Formula & Symmetry & System & Method & Remark & Calculated band gap [eV] & measured \\
\hline
Hf3ZrO8 & P-42m & - & M06-SX & - & 6.7 & - \\
PbZrO3 & R-3 & +1.5% uniaxial strain along [0001] & HSE06 & doubtful: it relaxed to a cell whose proportions differ from the given one's by over 8% & 4.1 & - \\
trigonal Hg₃Be₅S₇Se & P3m1 & +2.4% biaxial strain in the (10-10) plane, other dimensions held & HSE06 & - & 1.1 & - \\
TaMnSe5 & P21/m & spins alternating (010) planes & rVV10 & - & 0.0 & - \\
monoclinic In₆N₂P₃Sb & Pm & - & HSE06 & - & 0.0 & - \\
orthorhombic intermetallic La₂Pt₃Hg₃ & Amm2 & -2.4% biaxial strain in the (001) plane, other dimensions held & PBEsol & - & 0.0 & - \\
orthorhombic Co₂Ge (cobalt germanide) & Pnma & spins ferromagnetic & HSE06 & - & 0.0 & Co2Ge (hexagonal, P63/mmc): band gap = 0 eV (metallic, no gap) \\
Co2FeSi & Fm-3m & +3% uniaxial strain along [111] & PBEsol & - & 0.0 & - \\
triclinic SrAsP₂ & P-1 & - & GW (G₀W₀@r2SCAN) & - & 1.2 & - \\
monoclinic SiF₄ & C2/c & - & DD-RSH-CAM & - & 16.1 & - \\
orthorhombic LaGaO₃ (lanthanum gallium oxide) & Imma & - & WC & - & 3.5 & LaGaO3 (orthorhombic perovskite, Pnma): band gap = 4.4 eV \\
hexagonal Ti₂GaN (titanium gallium nitride) & P6₃/mmc & - & HSE06 & - & 0.0 & - \\